monoclinic ScSeS (C2/m), holes by HSE06 with spin–orbit coupling → Seebeck coefficient at 900 K (doping 1e+18 per cm³) 419 μV/K, Seebeck coefficient at 900 K (doping 1e+19 per cm³) 530 μV/K, Seebeck coefficient at 900 K (doping 1e+20 per cm³) 342 μV/K, Seebeck coefficient at 900 K (doping 1e+21 per cm³) 160 μV/K
monoclinic Lu3BiO3 (C2/m), holes by r2SCAN with spin–orbit coupling (remark: The undoped crystal's own electrons and holes change the coefficient by 10 μV/K or more up to 10¹⁸ per cm³ at 300 K, up to 10¹⁹ at 600 K and up to 10²⁰ at 900 K, and the second set's often at heavier doping and lower temperature too. Those values hang on the gap, and on giving electrons and holes the same relaxation time. r2SCAN usually makes a gap too narrow. HSE06 gives these bands a gap of 0.48 eV) → Seebeck coefficient at 900 K (doping 1e+18 per cm³) 216 μV/K, Seebeck coefficient at 900 K (doping 1e+19 per cm³) 217 μV/K, Seebeck coefficient at 900 K (doping 1e+20 per cm³) 204 μV/K, Seebeck coefficient at 900 K (doping 1e+21 per cm³) 71 μV/K
α-Y2Si2O7, electrons by HSE06 with spin–orbit coupling → Seebeck coefficient at 900 K (doping 1e+18 per cm³) -575 μV/K, Seebeck coefficient at 900 K (doping 1e+19 per cm³) -378 μV/K, Seebeck coefficient at 900 K (doping 1e+20 per cm³) -190 μV/K, Seebeck coefficient at 900 K (doping 1e+21 per cm³) -52 μV/K
orthorhombic CuS2F (C2221), holes by r2SCAN with spin–orbit coupling (remark: The undoped crystal's own electrons and holes change the coefficient by 10 μV/K or more up to 10²¹ per cm³ at 300 K, up to 10²¹ at 600 K and up to 10²¹ at 900 K, and the second set's often at heavier doping and lower temperature too. Those values, of which some even have their sign reversed, hang on the overlap, and on giving electrons and holes the same relaxation time. r2SCAN can close a real gap. HSE06 gives these bands no gap) → Seebeck coefficient at 900 K (doping 1e+18 per cm³) -12 μV/K, Seebeck coefficient at 900 K (doping 1e+19 per cm³) -12 μV/K, Seebeck coefficient at 900 K (doping 1e+20 per cm³) -12 μV/K, Seebeck coefficient at 900 K (doping 1e+21 per cm³) -6 μV/K